DFT results

- single Ti atom on free-standing monolayer 1H-MoSe2 with a V_MoSe6 vacancy complex (one Mo and its six Se neighbours missing), at the saddle point for penetration through the sheet: r²SCAN+rVV10 deformation energy of the sheet 1.09 eV
- one Pt atom on suspended single-layer 1H-WSe2 containing one W vacancy, at the saddle point for penetration through the sheet: r²SCAN+rVV10 deformation energy of the sheet 0.34 eV